First-principles data

harmonic transition-state theory on RPBE//rev-vdW-DF2 gives breakdown of Rh(CO)4* into Rh(CO)3* and CO* on an Rh(111) surface carrying a preadsorbed O layer of 4.0 atoms per nm² (1.01 nm² cell) (remark: the layer rearranges into a higher form than its reference, and a lower one may exist; the search may have missed a lower arrangement of the layer) a log10 of the backward rate constant in s⁻¹ (300 °C, per site at unit coverages) of 9.1.

ωB97M-V//ωB97X-D3(BJ) gives gaseous HfBr(NMe2)2⁻ (anion of: bromobis(dimethylamido)hafnium) a ground-state spin multiplicity of 1.

HSE06 on r2SCAN geometries gives an In atom (bonded to 5 O; 3.59 Å from the defect) at an O vacancy holding two H (charge +2; as one H on metal and a hydroxyl; the missing O was bonded to 4 In; nearest metals In at 2.1 Å, In at 2.2 Å, In at 2.3 Å, In at 2.7 Å and In at 3.6 Å) in amorphous In-Ga-Zn-O (In:Ga:Zn = 4:1:1) (remark: such values missed their lab check, which had only other elements; a learned potential made the glass; includes a lasting rearrangement of the glass) a quadrupole coupling C_Q of ¹¹⁵In of 213 MHz.

ωB97M-V//ωB97X-D3(BJ) gives the gas-phase dissociation CH2NHMe⁻ → NHMe⁻ + CH2 (parent molecule: methylaminomethyl radical) (remark: not checked against measurements; more diffuse functions might bind the anion more; the ion is at best metastable) a dissociation energy at 0 K of 3.37 eV.

PBEsol ΔSCF on r2SCAN+rVV10 geometries predicts that a C atom (in C5H7O2; bonded to O and 2 C; one of 2 alike) of reacted acetylacetone (enol) (split into C5H7O2 (on Mo) and H (on Mo)) on Mo(110)-(2×1) with 0.5 ML of O in threefold hollow sites (coverage 0.89 per nm²) (remark: not checked against measurements; other products may be lower) has a core-level C 1s binding-energy shift (relative to C bonded to O and 2 C in gaseous Hacac, 1.25, 1.43 and 1.50 Å from its heavy neighbours, after adding the adsorbate-free surface's work function) of -2.22 eV.

r2SCAN+rVV10 on r2SCAN geometries gives an extra Al atom in amorphous GeO2 (charge +3, Fermi level at mid-gap, mean over cells' lowest sites) (remark: not checked against measurements; a learned potential made the glass) a solution energy (against bulk Al) of -2.38 eV and a solution energy (against a free Al atom) of -6.12 eV.

r²SCAN gives tetragonal (P42/nmc) Hf0.5Zr0.5O2 with Ga on 12.5% of the cation sites and compensating vacancies on 3.12% of the O sites (stress-free, one quasi-random Hf14Zr14Ga4O62 cell) (remark: the same calculation in r2SCAN+rVV10 missed its lab check; the tetragonal cell is distorted, and is tetragonal only on average) a mean static permittivity (at fixed strain) of 27.9, a lowest principal static permittivity (at fixed strain) of 23.3, a middle principal static permittivity (at fixed strain) of 29.6 and a highest principal static permittivity (at fixed strain) of 30.6.

optB88-vdW//rev-vdW-DF2 gives skutterudite nickel triphosphide (remark: not checked against measurements) a formation energy (from solid Ni and black phosphorus) of -0.29 eV per atom.